Formula; Symmetry; System; Functional; Remark; Result
HfZrTi2S8; C2/m, no. 12; freestanding sheet, number of layers: 1; HISS; -; ionization potential 7.07 eV
HgTeSe2; -; Sb substituting for Se in a sheet, 1 in 24; HSE; doubtful; electron affinity 5.50 eV
MnRh5In4; P4/mmm; (101) surface, 6.2 Å film; GGA-PBEsol; -; "density of states within about 0.2 eV of the Fermi level 0.591 states/eV per atom; spin polarisation near the Fermi level 17.49 %; largest spin moment on one atom 3.489 μB"
FeOsIn6; Pmn2_1, no. 31; -; r²SCAN; -; mean distance from Fe to its 9 nearest neighbours 2.715 Å